DFT results

We ran r²SCAN on cubic SnU$_{3}$Rb$_{4}$O$_{12}$ [Im-3m, #229] and found that its E$_{f}$ is -2.79 eV atom⁻¹. We ran r2SCAN+rVV10 on monoclinic ReHg$_{2}$Br$_{8}$ [C2/m, #12] and found that its E$_{f}$ is -0.46 eV atom⁻¹.